Calculated properties

HSE06 run on LiCaMnF6 (C2/c, no. 15) finished: calculated minimum vertical gap between the valence and conduction bands = 3.47 eV
r2SCAN run on Ca4AgIn (P21/m, no. 11) finished: reflectivity (450 nm) = 56 %, reflectivity (550 nm) = 63 %, reflectivity (633 nm) = 66 %, reflectivity (650 nm) = 67 %
r²SCAN+rVV10 run on YScBiTe (R3m, no. 160) finished: formation enthalpy = -1.18 eV per atom
r²SCAN+rVV10 run on PtSnS4 (P2/m) finished: DOS effective mass m*_DOS (holes) = 2.3 m0, VB effective density of states at 300 K = 8.9e+19 cm^-3, valence-band separation E_v1 − E_v2 = 0.06 eV
r2SCAN run on Ti2ZnGa3 (Cmmm, no. 65) finished: volume per atom = 15.2 Å^3/atom
r²SCAN+rVV10 run on SrEuBr4 (P2/m) finished: conduction-band effective mass = 0.56 m0
r²SCAN+rVV10 shifted to the HSE06 gap run on KCdPS4 (P21/m, no. 11) finished: lowest photon energy with direct absorption coefficient α_dir ≥ 1 μm⁻¹ = 3.24 eV, calculated absorption onset energy minus bandgap = 0.14 eV, lowest photon energy with direct absorption coefficient α_dir ≥ 10 μm⁻¹ = 4.05 eV, coefficient of direct absorption for 589 nm light = 0.00 per μm, η_max of an ideal 0.5 μm thick solar cell (direct transitions only) = 2.2 %
r²SCAN+rVV10 run on Na3InCl6 (P-31c, no. 163) finished: electron effective mass m_n* (density of states) = 0.77 m0, electron effective density of states (Nc) at 300 K = 1.7e+19 cm^-3, E_CB2 − E_CB1 = 0.37 eV, hole effective mass m_h* = 13 m0, DOS effective mass m*_DOS (holes) = 20 m0, VB effective density of states at 300 K = 2.2e+21 cm^-3
r2SCAN run on NiPd6Zn2 (Fmmm, no. 69) finished: formation enthalpy = -0.31 eV per atom
r2SCAN run on CaGe5Br12 (C2/m) finished: r2SCAN E_g w/o SOC = 2.54 eV
r2SCAN run on NbFeRh6 (P4/mmm, no. 123) finished: shear modulus = 140 GPa, Young's modulus (Y) = 357 GPa, Poisson's coefficient ν = 0.27, crystal density = 11.4 g/cm^3, hydrostatic bulk modulus = 259 GPa, A^U = 0.51
r2SCAN run on Ba2Pd4Ge3As (P-4m2, no. 115) finished: reflectivity (450 nm) = 35 %, reflectivity (550 nm) = 58 %, reflectivity (633 nm) = 64 %, reflectivity (650 nm) = 65 %